surface dissociation step CH₂CCH* + * → CHCCH* + H* on N/Ti-terminated TiN(100) by RPBE//rev-vdW-DF2 (remark: not checked against measurements) -> reaction energy (each species adsorbed separately) 1.33 eV
hydroxylated m-ZrO₂(1̄11) at a bridging OH coverage of 4.5 nm⁻², surface O atom (bonded to 3 Zr, and to Al of the adsorbate; 0.9 Å below the adsorbate-free surface's top heavy atom) beside intact adsorbed AlMe2Cl, coverage 0.75 per nm² by r2SCAN ΔSCF on r2SCAN+rVV10 geometries (remark: its lab check passed, but had no case like this; partly dissociated, with a bond stretched by over 18%; a bond of the surface opens) -> core-level O 1s binding energy (from the vacuum level of the adsorbate-free surface, calibrated to one measured line) 534.99 eV, core-level O 1s binding-energy shift (relative to the substrate's own line) 0.33 eV, initial-state part of the O 1s shift (relative to the substrate's own line) 0.09 eV, final-state (screening) part of the O 1s shift (relative to the substrate's own line) 0.24 eV
zircon (ZrSiO₄), interstitial N atom (Nᵢ) by r2SCAN with HSE06 band edges (remark: a lower state may be missing; an unsure finite-size correction; the carriers may be the host's own; a charge may not be stable; the host's gap may be too narrow) -> transition level above valence band (+4/+3) 0.47 eV, transition level below conduction band (+4/+3) 5.98 eV
alpha-aluminum(III) oxide, interstitial Cu atom (Cuᵢ), net spin 0 μB at charge +1 and 1 μB at charge 0 by DD-r2SCAN (remark: one charge is never the lowest (negative U); from an extrapolated curve; such barriers missed their lab check, and real ones can be far lower) -> classical capture barrier from the configuration-coordinate curves (electron capture at charge +1) 0.11 eV, Marcus capture barrier (electron capture at charge +1) 0.10 eV
OH-terminated α-cristobalite SiO₂(101) with 4.9 OH nm⁻² as single silanols, reaction O-Zr(NEtMe)(OH)2* + H2O → O-Zr(OH)3* + HNEtMe (co-reactant's ligand exchange; following O-H* + Zr(NEtMe)4 → O-Zr(NEtMe)3* + HNEtMe and then O-Zr(NEtMe)3* + H2O → O-Zr(NEtMe)2(OH)* + HNEtMe and then O-Zr(NEtMe)2(OH)* + H2O → O-Zr(NEtMe)(OH)2* + HNEtMe; the grafted Zr is bonded to one O and one OH of the surface), 1.63 nm² cell by r2SCAN+rVV10 -> H-N distance at the transition state (a bond that the reaction forms) 1.48 Å, Zr-O distance at the transition state (a bond that the reaction forms) 2.36 Å, O-H distance at the transition state (a bond that the reaction breaks) 1.11 Å, Zr-N distance at the transition state (a bond that the reaction breaks) 2.16 Å, lower bound on the transition state's imaginary frequency 414 cm-1
amorphous In-Zn oxide (In:Zn = 2:1), Zn atom (bonded to 4 O; 3.83 Å from the defect) at an O vacancy with one H 2.7 Å away (charge -1; as H on metal; the missing O was bonded to 3 In and 1 Zn; the metals nearest to the vacant site are In at 1.5 Å, In at 2.1 Å, Zn at 2.2 Å, In at 2.4 Å and In at 3.7 Å) by LAK on r2SCAN geometries (remark: such values missed their lab check; a learned potential made the glass; it may ionize in a larger cell; metals trap two of the electrons, and in HSE06 such forms are almost never as stable as charge +1) -> quadrupole coupling C_Q of ⁶⁷Zn 10.7 MHz
La₂O₃(0001) (hexagonal, hydroxylated, 10.0 OH/nm²), O atom (bonded to H and C, and to La of the surface; donating an H bond to O) of intact adsorbed acetylacetone (enol), coverage 0.83 per nm² by PBEsol ΔSCF on r2SCAN+rVV10 geometries (remark: its lab check passed, but had no case like this; one of several forms of this termination; the surface is metastable, as it has a lower form; at best metastable, as a reacted form is lower; a bond of the surface opens; a little less sure, as it converged slowly) -> core-level O 1s binding energy (from the vacuum level of the adsorbate-free surface, calibrated to one measured line) 535.65 eV
β-gallium sesquioxide in C2/m, defect pair of Mg substituting for Ga and Zn substituting for Ga (Mg_Ga–Zn_Ga), charge -1, spin 1/2, on the Ga site with 4 O at a mean 1.84 Å and the Ga site with 6 O at a mean 2.00 Å, about C1 symmetry, nucleus: Ga with 6 O at 1.94 to 2.10 Å, 3.4 Å from the atom with the most spin by PBEsol on HSE06 geometries -> quadrupole coupling eQVzz/h of ⁶⁹Ga -12.6 MHz, net spin on the atom (in its Voronoi cell) -0.001 electrons
NbN (niobium(III) nitride) in P6̄m2, interstitial Na (Naᵢ) diffusion by r2SCAN meta-GGA -> Bader charge of Na (at the transition state) 0.75 e, magnetic moment of Na (at the transition state) 0.04 μB, relaxation volume (at the transition state) 15.1 Å³, shortest Na-Nb distance (at the transition state) 2.08 Å, shortest Na-N distance (at the transition state) 2.25 Å
4H-carborundum, defect pair of Cl substituting for C and vanadium substituting for Si, on the hexagonal site of C and the hexagonal site of Si, net spin 2 μB at charge 0 and 3 μB at charge -1, in a metastable form at charge 0 by DD-r2SCAN (remark: the spin is unsure; depends on the cell's size) -> mass-weighted displacement ΔQ between the charge states (0/-1) 1.01 amu^½ Å, largest displacement of an atom between the charge states (0/-1) 0.13 Å
a bilayer of WSSe (Se-W-S from the bottom) on WSSe (S-W-Se from the bottom) in AbA BcB stacking, under a vertical pressure of 8 GPa, sites lettered from the bottom, anions in capitals by rev-vdW-DF2 with spin-orbit coupling (remark: not checked against measurements) -> valence band maximum relative to the vacuum above (at Γ) -5.588 eV, share of the valence band maximum on layer 1 from the bottom 43 %, share of the valence band maximum on layer 2 from the bottom 57 %, conduction band minimum relative to the vacuum above (at 0.55 of the way from Γ to K) -4.589 eV, share of the conduction band minimum on layer 1 from the bottom 68 %, share of the conduction band minimum on layer 2 from the bottom 32 %
a single Nb adatom on Cu(110) by GGA-PBEsol (remark: the same calculation in r2SCAN+rVV10 missed its lab check on metal adatoms; the adatom is metastable, as it's lower once it enters or rearranges the surface; functionals disagree on its spin) -> adsorption energy from the free atom (negative if bound) -5.060 eV
gaseous Se(NEt2)(OH), name: (diethylamido)(hydroxo)selenium by PBE0-D3(BJ)//ωB97X-D3(BJ) (remark: not checked against measurements; the ion is at best metastable) -> adiabatic ionization energy 7.41 eV
EtSH adsorbed on bare Si(111), with adatoms and rest atoms (2×2), coverage 0.65 per nm², intact by r2SCAN+rVV10 (remark: this method missed its lab check; at best metastable, as a reacted form is lower in r2SCAN+rVV10) -> adsorption energy (negative if bound) -0.78 eV
adsorbed N atom on NbSi₂(101̄2) with Si termination, 1.0 N atoms/nm², most stable site by rev-vdW-DF2 -> vibrational frequency of N in the fixed host (lowest of three modes) 353 cm⁻¹, vibrational frequency of N in the fixed host (middle of three modes) 425 cm⁻¹, vibrational frequency of N in the fixed host (highest of three modes) 672 cm⁻¹
near-interface H interstitial in Al₂O₃/Si(001), 1.0 Å into the amorphous Al2O3 from interface 2, the lower (001) face of Si against Al2O3, bonded to 1 O at charge +1, bonded to 1 Si at charge -1, Fermi level at the VBM of Si, against H2 molecules by r2SCAN meta-GGA (remark: one site in one model; its rebonding leaves an atom further out short of a bond; not checked against measurements) -> formation energy (charge 0) 1.47 eV
arsenic vacancy near the interface between HfO₂ and Ga-terminated GaAs(001), 7.6 Å into the GaAs from interface 1, the upper cation-terminated (001) face of GaAs against HfO2, at a site bonded to 4 Ga by r2SCAN meta-GGA (remark: one site in one model; the defect moves or rebonds away from this site; the same calculation in HSE06 missed its lab check) -> transition level above valence band of GaAs (-1/-3) 0.84 eV
O-vacancy defect near the interface of an amorphous HfO₂ film on amorphous SiO₂, 0.8 Å into the amorphous SiO2 from interface 1 by TASK (remark: one site in one model; a metastable level in HSE06; the same calculation in HSE06 missed its lab check) -> transition level above valence band of amorphous HfO2 (+1/0) 0.60 eV
β-Si3N4(0001) with 6.0 NH2 and 6.0 NH per nm², etch step (*N)2SiF2 + HCl(g) + NH3(g) → (*N)SiClF2 + *NH + NH3(g) (HCl breaking the Si-N back bond, with NH3 as the proton's relay; once the site has reacted with 1 HF; the site also has a dative bond to *NH2), 1.50 nm² cell by HSE06-D3(BJ)//r2SCAN+rVV10 with a ωB97M-V cluster correction (remark: not checked against measurements; other bonds change too) -> reaction energy (from the separated reactants to the separated products) -0.48 eV, reaction energy (from the separated reactants to the adsorbed products, before desorption) -0.47 eV
W_Ga defect near the interface between amorphous HfO₂ and the amorphous InGa₃Zn₂O₈ beneath it, 0.9 Å into the amorphous InGa3Zn2O8 from interface 2, at a site bonded to 4 O by TASK (remark: one site in one model; one charge is only metastable; the glass itself may hold the carrier; includes a wider rearrangement of the stack) -> transition level above valence band of amorphous InGa3Zn2O8 (+2/+1) 3.01 eV, transition level above valence band of amorphous InGa3Zn2O8 (+2/0) 2.80 eV
amorphous In-Ga-Zn-O (In:Ga:Zn = 1:4:1), Ga atom (bonded to 4 O; 3.18 Å from the defect) at an O vacancy (charge 0; the missing O was bonded to 2 Ga and 1 Zn; nearest metals Zn at 1.3 Å, Ga at 1.5 Å, Ga at 2.9 Å, Ga at 3.2 Å and Ga at 3.3 Å) by r2SCAN meta-GGA (remark: such values missed their lab check; a learned potential made the glass) -> quadrupole coupling C_Q of ⁷¹Ga 11.0 MHz, field-gradient asymmetry η 0.82
interstitial C at the Σ5 (310)[001] symmetric tilt grain boundary in θ-CuAl2, one solute atom per 0.91 nm² by r2SCAN meta-GGA (remark: not checked against measurements; on the faces it's nearly two separate defects; the fracture surfaces are metastable) -> Rice-Wang change in the work of separation per solute atom (negative if embrittling) (solute at its most stable site on either fracture surface) -0.52 eV, change in the work of separation per area (solute at its most stable site on either fracture surface) -0.09 J/m², free-surface segregation energy from an interstitial site in bulk CuAl2 (negative if bound) (solute at its most stable site on either fracture surface) -0.81 eV
YAl₃N₄ in Cm, vanadium substituting for Y, an ordered alloy by HSE06 hybrid DFT (remark: this method missed its lab check on levels) -> zero phonon line (electron capture at charge +2) 2.41 eV, relaxation energy (electron capture at charge +2) 0.74 eV, mean phonon energy (electron capture at charge +2) 97 meV, lower bound on the Huang Rhys factor (electron capture at charge +2) 7.7, classical barrier to nonradiative capture (electron capture at charge +2) 0.94 eV, emission peak if radiative (electron capture at charge +2) 1.67 eV
As dangling bond (backed by one Al, one Ga and one In) with added O near the interface of Al₂O₃ on As-terminated In₀.₅Ga₀.₅As(001), 0.8 Å into the In0.5Ga0.5As from interface 2, the lower As-terminated (001) face of In0.5Ga0.5As against Al2O3 by r2SCAN meta-GGA (remark: one site in one model; the site was built around H, so may be tight; a lower structure may be missing; the passivant also bonds to other atoms; not checked against measurements) -> binding energy (positive if bound) relative to a free O atom (charge -1 before and after) 6.13 eV, binding energy (positive if bound) relative to a free O atom (Fermi level at the CBM of In0.5Ga0.5As) 6.13 eV
one gallium atom on free-standing monolayer 1H-WSe₂ with oxygen in place of one selenium of the upper face, where it lands from above by r2SCAN+rVV10 -> Bader charge of Ga 0.73 e, shortest Ga-O distance 2.03 Å
amorphous In-Ga oxide (In:Ga = 1:1), O atom (bonded to 1 In and 2 Ga; 2.57 Å from the defect) at an O vacancy holding one H (charge -1; as H on metal; the missing O was bonded to 2 In and 2 Ga; nearest metals Ga at 1.9 Å, In at 2.1 Å, In at 2.2 Å, Ga at 2.3 Å and Ga at 3.6 Å) by LAK on r2SCAN geometries (remark: such values missed their lab check; a learned potential made the glass; metals trap two of the electrons, and in HSE06 such forms are almost never as stable as charge +1) -> quadrupole coupling C_Q of ¹⁷O 5.88 MHz
Ge(100) 2×1 with each dimer OH-capped on one atom and H-capped on the other, the OH-capped atoms all on the same side of the row, removal of one surface atom as GeH(g), 1.28 nm² cell by r2SCAN+rVV10 (remark: not checked against measurements; an upper bound) -> removal energy (at the easiest site found, with any ligands taken from the surface) 5.63 eV
rutile TiO2 in P42/mnm, Ta on Ti's site, net spin 0 μB at charge +1 and 1 μB at charge 0 by HSE06 + one-dimensional multiphonon theory (remark: depends on the cell's size; other routes probably dominate; such values missed their lab check badly, and real capture can be far faster) -> direct multiphonon capture cross-section at 300 K (electron capture at charge +1) 3.5e-15 cm², direct multiphonon capture cross-section at 150 K (electron capture at charge +1) 5.1e-15 cm², direct multiphonon capture cross-section at 450 K (electron capture at charge +1) 3e-15 cm², direct multiphonon capture coefficient at 300 K (electron capture at charge +1) 4.3e-08 cm³/s, activation energy of the capture cross-section near 300 K (electron capture at charge +1) -0.01 eV
Pca2_1 HfO₂ (101) slab in vacuum (4 cation layers), polar axis c, with 1 × (OH⁻ added on the positive face and H⁺ added on the negative face) per 36 Å² cell by r2SCAN on r2SCAN+rVV10 geometries (remark: not checked against measurements; the bare film is only metastable) -> energy change from the bare film (per pair of charges put on the faces, taking up H2O, negative if favorable) -2.902 eV
V_O near the a-SiO₂/1L-MoS₂ interface, 1.8 Å into the amorphous SiO2 from interface 1 by r2SCAN+rVV10 (remark: one site in one model; shallow levels aren't counted; includes a wider rearrangement of the stack) -> stable charge with the Fermi level at the VBM of monolayer MoS2 2 e, stable charge with the Fermi level at the CBM of monolayer MoS2 0.00 e
intermediate of the gas-phase protolysis PtCl2(CO)2 + CH3C(O)OH → Pt(CH3C(O)O)Cl(CO)2 + HCl, singlet, whose only reacting bonds are the old H-O and the new Pt-O by ωB97X-D3(BJ) -> Pt-Cl distance (bond that the reaction breaks) 3.01 Å, Pt-Cl Mayer bond order (bond that the reaction breaks) 0.23, H-O distance (bond that the reaction breaks) 1.08 Å, H-O Mayer bond order (bond that the reaction breaks) 0.65, Pt-O distance (bond that the reaction forms) 2.05 Å, Pt-O Mayer bond order (bond that the reaction forms) 0.45
additional strontium atom in an amorphous SiBCN matrix containing 8% hydrogen, Fermi level at mid-gap by PBEsol on r2SCAN geometries (remark: not checked against measurements; the glass is a bond-switching model; no lower charge was tried; the guest binds to a flaw of the glass in some cells; this method may prefer other sites) -> most stable charge state 0.00 e